{"compound": "SiO2 on Si0.75Ge0.25(110) strained to Si", "system": "O atom (bonded to 2 Si at 1.64 Å with an angle of 123°; 2.7 Å from the defect's centre; 3.6 Å into the amorphous SiO2 from the interface) at a Si dangling bond (backed by three O) with added OH (charge 0; 4.5 Å into the amorphous SiO2 from the interface) in a stack", "method": "r²SCAN ΔSCF on HSE06 geometries", "remark": "atoms' shifts narrowly missed their lab check; one small model of the interface", "core-level O 1s binding-energy shift (relative to the same atom without the defect) [eV]": 0.36}
{"compound": "CH2(a) → CH(a) + H(a) on the Al-terminated (100) face of NiAl", "method": "rev-vdW-DF2", "remark": "not checked against measurements", "reaction energy (each species adsorbed separately) [eV]": 0.05}
{"compound": "GeS2 in the amorphous state", "system": "one Kr atom, at one supercell's bottleneck, with a closest Kr–S contact of 3.29 Å and its centre 1.85 Å from the nearest atom of the empty host", "method": "rev-vdW-DF2 on r²SCAN+rVV10 geometries", "remark": "not checked against measurements; a learned potential made the glass", "barrier to permeation (highest point of the easiest path through the glass, relative to the free gas) [eV]": 0.66, "barrier to diffusion (highest point of the easiest path through the glass, relative to the lowest site) [eV]": 0.70}
{"compound": "cubic Y2O3", "space_group": "Ia-3", "system": "Si_{Y}-Zr_{Y} complex, charge state 0, at the Y site coordinated by 6 O at 2.25–2.33 Å", "method": "r²SCAN", "remark": "such values missed their lab check", "initial-state O 1s binding-energy shift from the perfect crystal (one atom 2.0 Å from the defect's centre) [eV]": -0.09, "initial-state O 1s binding-energy shift from the perfect crystal (one atom 2.1 Å from the defect's centre, the lower in value of 2 sorts there) [eV]": 0.70, "initial-state O 1s binding-energy shift from the perfect crystal (one atom 2.1 Å from the defect's centre, the higher in value of 2 sorts there) [eV]": 0.78, "initial-state O 1s binding-energy shift from the perfect crystal (one atom 2.2 Å from the defect's centre) [eV]": -0.30, "initial-state O 1s binding-energy shift from the perfect crystal (one atom 2.6 Å from the defect's centre) [eV]": 0.75, "initial-state O 1s binding-energy shift from the perfect crystal (one atom 3.0 Å from the defect's centre) [eV]": -0.63}
{"compound": "(0001)-oriented hexagonal La2O3 with a hydroxylated surface carrying 10.0 OH sites per nm²", "system": "Cl atom (bonded to 2 La of the surface; accepting 3 H bonds from O) of reacted SiMe3Cl (split into C3H9Si (on O) and Cl (on La)), surface concentration Γ = 0.83 nm⁻²", "method": "r²SCAN ΔSCF on r²SCAN+rVV10 geometries", "remark": "not checked against measurements; one of several forms of this termination; the surface is metastable, as it has a lower form; other products may be lower; a little less sure, as it converged slowly", "core-level Cl 2p3/2 binding-energy shift (relative to Cl bonded to Si in gaseous SiMe3Cl) [eV]": -3.89, "final-state (screening) part of the Cl 2p3/2 shift (relative to Cl bonded to Si in gaseous SiMe3Cl) [eV]": -1.52}
{"compound": "α-cristobalite SiO2(101) with 4.9 single silanols per nm²", "system": "band of the O-H stretch of OH bonded to Hf and Si (one mode per cell) at the reacting site after the step O-H* + Hf(OEt)4 → O-Hf(OEt)3* + EtOH, 1.6 nm² cell", "method": "r²SCAN+rVV10", "remark": "such values missed their lab check in r2SCAN+rVV10; the product may have lower forms", "harmonic wavenumber [cm-1]": 3681, "anharmonic wavenumber (Morse estimate) [cm-1]": 3486, "harmonic wavenumber with D in place of H [cm-1]": 2680}
{"compound": "dissociation of MoF4* into MoF3* and F* on the Si-terminated Mo3Si(110) surface precovered with 17.7 Si atoms/nm²", "system": "periodic surface cell of 1.35 square nanometres", "method": "RPBE//rev-vdW-DF2", "remark": "this method puts whole depositions too far uphill; the surface itself rearranges; an adsorbed state may be short-lived; the search may have missed a lower arrangement of the layer", "reaction energy (each species adsorbed separately) [eV]": -1.50}
{"compound": "one helium atom introduced into the amorphous Ta36Si14N50 structure", "system": "ground-state site, average across supercells", "method": "r²SCAN", "remark": "a most stable site has a host atom moved to another place, and a lower one may have been missed; a learned potential made the glass", "distance from He to the nearest host atom [Å]": 2.36, "coordination number of He": 9}